Compound & Case & Theory & Nearest-neighbor distance from the molecule's C to surface W [Å] & z(Hf, precursor) − z(top heavy atom, undisturbed layer) [Å] & net charge of the adsorbed molecule by Bader charge analysis [e] \\
\hline
bare W(110) surface & bis(cyclopentadienyl)dimethylhafnium adsorbed on a full inhibitor layer of (dimethylamino)trimethylsilane (bound by SiMe3(NMe2) → SiC5H14N* + ½ H2; 2.0 per nm²), less one molecule per cell,, 1.48 nm² cell & r2SCAN+rVV10 & 2.15 & -0.5 & -1.17 \\